Within rev-vdW-DF2, NaLaLi2Cl6 (R3, No. 146) is found to have an enthalpy of formation of -2.20 eV/atom. Within PET-MAD-S 1.6 (machine-learned potential), K3Bi3Te2SSe3 (Cm, No. 8) is found to have an enthalpy of formation of -0.86 eV/atom. Within PET-MAD-S 1.6 (machine-learned potential), Pd5In (P-6m2) is found to have an enthalpy of formation of -0.08 eV/atom. Ta3Ag2Au (C2/m, No. 12) was studied in HSE06, where its enthalpy of formation equals 0.28 eV/atom. ZnGa2S4 (C2/m, No. 12) was studied in HSE06 (remark: doubtful: it includes the strain energy of another functional's geometry), where its enthalpy of formation equals -0.78 eV/atom. Pt3Ag (Cmmm, No. 65) was studied in PET-OMat-S (machine-learned potential), where its enthalpy of formation equals -0.02 eV/atom. KMgTlF4 (I4mm, No. 107) was studied in SevenNet-l3i5 (machine-learned potential), where its enthalpy of formation equals -2.88 eV/atom. Within PBEsol, Ti2YS (R3m, No. 160) is found to have an enthalpy of formation of -0.66 eV/atom. Within r²SCAN, Ba2PtCu (Amm2, No. 38) is found to have an enthalpy of formation of -0.47 eV/atom. MgHfN2 (I4_1/amd, No. 141) was studied in AM05 (remark: doubtful: it includes the strain energy of another functional's geometry), where its enthalpy of formation equals -1.68 eV/atom. Within r2SCAN+D3(BJ), HgZn3S2Se2 (Cmm2, No. 35) (remark: doubtful: it includes the strain energy of another functional's geometry) is found to have an enthalpy of formation of -0.74 eV/atom. Within r²SCAN, Cd4Hg4S7Se (P3m1, No. 156) is found to have an enthalpy of formation of -0.51 eV/atom. BaSr3Te4 (Cmmm) was studied in PET-MAD-S 1.6 (machine-learned potential), where its enthalpy of formation equals -2.09 eV/atom. Within PET-OMAD-S (machine-learned potential), NbRhPb (F-43m, No. 216) is found to have an enthalpy of formation of -0.16 eV/atom. Within RPA@r2SCAN, IrPtGe (F-43m, No. 216) is found to have an enthalpy of formation of -0.25 eV/atom. Within PET-OMat-S (machine-learned potential), Sc2SiTe (R-3m, No. 166) is found to have an enthalpy of formation of -0.94 eV/atom. CdBe5S5Se (P3m1, No. 156) was studied in r²SCAN, where its enthalpy of formation equals -1.04 eV/atom. Within PBEsol+D3(BJ), MgZn4S3Se2 (R3m) is found to have an enthalpy of formation of -0.87 eV/atom. Within r²SCAN, Mg3ZnSe4 (R-3m, No. 166) is found to have an enthalpy of formation of -1.22 eV/atom. LaZn3Ga (I4mm, No. 107) was studied in r2SCAN+rVV10, where its enthalpy of formation equals -0.50 eV/atom. RhCo2Sn (P4/mmm, No. 123) was studied in r2SCAN+rVV10, where its enthalpy of formation equals -0.04 eV/atom. NbRuPtAl (I-4m2, No. 119) was studied in r²SCAN, where its enthalpy of formation equals -0.70 eV/atom. Within r²SCAN, MgSnBr6 (R-3, No. 148) is found to have an enthalpy of formation of -1.16 eV/atom. Cr2GaC (C2/m, No. 12) was studied in PBEsol (remark: doubtful: it relaxed to a cell whose proportions differ from the given one's by over 8%), where its enthalpy of formation equals -0.15 eV/atom. Ti2Co (I4/mcm, No. 140) was studied in HSE06, where its enthalpy of formation equals -0.06 eV/atom. BaCaTe2 (P4/mmm, No. 123) was studied in r2SCAN+SOC, where its enthalpy of formation equals -1.93 eV/atom. Na2GeBr3Cl (Amm2, No. 38) was studied in PBEsol, where its enthalpy of formation equals -1.30 eV/atom. Within r2SCAN+SOC, Ga5N3As2 (R3m, No. 160) (remark: doubtful: it includes the strain energy of another functional's geometry) is found to have an enthalpy of formation of -0.21 eV/atom. TiMo3Si2C6 (P3m1, No. 156) was studied in r2SCAN+rVV10 (remark: doubtful: it includes the strain energy of another functional's geometry), where its enthalpy of formation equals 0.14 eV/atom. CsHSe (Ama2, No. 40) was studied in LDA, where its enthalpy of formation equals -0.76 eV/atom. Experimentally, CsHSe (Pm-3m) has a formation enthalpy of -36.7 kcal/mol, or -0.53 eV/atom (298 K). Within HSE06, La3As2O (Immm, No. 71) is found to have an enthalpy of formation of -2.02 eV/atom. Within PBEsol, In2B3Sb5 (R3m, No. 160) is found to have an enthalpy of formation of 0.39 eV/atom.